Calculated properties

Compound, System, Functional, Remark, Result
clean AlSb (110) facet, "reaction GaCl3(g) → GaCl2* + Cl* (dissociative adsorption; GaCl2 goes to the Sb atom and Cl to the Al atom) at two bonded surface atoms (bare Al and bare Sb), periodic surface cell, 1.61 nm²", RPBE//r2SCAN+rVV10, r2SCAN+rVV10 missed its lab check on barriers; other bonds change too; the saddle may be that of another motion, barrier for the reverse reaction 0.20 eV
adsorbate-free anatase TiO2(101), "reaction Zr(NMe2)4 → Zr(NMe2)3* + NMe2* (dissociative adsorption), slab area 1.16 nm² per cell", r2SCAN+rVV10, this method missed its lab check on barriers; a higher saddle may lie on the way; crowded by its periodic images; the saddle covers only a later part of the step; the saddle covers only part of the step, activation energy of the backward reaction 0.03 eV
"O vacancy in the interface region of SiO2 on Si(001), model 3", "0.9 Å into the Si from interface 1, total charge 0, reaction: Si-Si + H2O → Si-OH + H-Si", HSE06, one path at one site in one model; the bonds that change differ from those named; not checked against measurements, reverse energy barrier 1.40 eV
"β-phase Si3N4(0001) with mixed surface termination, 6.0 NH2 plus 6.0 NH per nm²", "etch step (*N)2Si(OH)2 + H2O(g) + NH3(g) → (*N)Si(OH)3 + *NH + NH3(g) (H2O breaking the Si-N back bond, with NH3 as the proton's relay; once the site has reacted with 1 H2O; the site also has a dative bond to *NH2), 1.50 nm^2 surface supercell", HSE06-D3(BJ)//r2SCAN+rVV10, r2SCAN+rVV10 missed its lab check on barriers; a barrierless path may exist; a higher saddle may lie on the way; a lower path may exist; other bonds change too; the saddle covers only a later part of the step; the saddle covers only part of the step, "activation energy of the reverse reaction, measured from the adsorbed products 3.62 eV"
"AlN (0001) growth surface, 2×2, with N adatoms and H surface coverage", "reaction GeH4(g) + H* → GeH3* + H2(g) (exchange with a surface group; the molecule's H atom bonds to the surface group's H atom, and the rest of the molecule stays on the surface) at a surface N adatom, periodic surface cell, 1.00 nm²", HSE06-D3(BJ)//r2SCAN+rVV10, not checked against measurements; the product isn't quite the equation's, reverse reaction barrier relative to the adsorbed product state 0.21 eV
(111)-oriented Cu2O with a clean surface, "etch step COF2(g) → COF (on 1 Cu and 1 O) + F (on 2 Cu), with the surface's Cu-Cu formed, and Cu-Cu, Cu-Cu, Cu-O and Cu-O parted (COF2 breaking its C-F bond), 1.24 nm^2 surface supercell", rev-vdW-DF2//r2SCAN+rVV10, "not checked against measurements; the path starts from an adduct; the reference surface relaxed to a lower form; the saddle covers only a later part of the step; the saddle covers only part of the step; the surface is metastable, as it has a lower form", "reverse activation barrier, E_a,rev 1.21 eV"
•Ge≡Ge3 defect near the GeO2/Ge(001) interface, "0.9 Å into the Ge from interface 1, total charge 0, reaction: Ge• + HF → Ge-F + H", LC-ωPBE, "one path at one site in one model; a route with other bond changes is lower; the climb out of an intermediate well exceeds this barrier; more than one step, with one saddle converged; not checked against measurements", reverse energy barrier 0.08 eV
bare β-Mo2N(001), "etch step *NH + HCl(g) → Cl (on 2 Mo) + *NH-H (HCl splitting its H-Cl bond; once the site has reacted with 1 HCl), 1.44 nm² cell", rev-vdW-DF2//r2SCAN+rVV10, "not checked against measurements; a barrierless path may exist; a higher saddle may lie on the way; a lower path may exist; its electronic state is in doubt; r2SCAN+rVV10's magnetism here may be an artefact; the saddle covers only a later part of the step; the saddle covers only part of the step; the surface is metastable, as it has a lower form", "reverse activation barrier, E_a,rev 0.29 eV"